Calculated properties

Q: What does r2SCAN+rVV10 give for orthorhombic HfRe2N6 [Pbcn, no. 60]?
A: The density is 7.76 g/cc, the E_compound − E_competing phases is 219 meV atom⁻¹ and the cohesive energy is 6.02 eV per atom.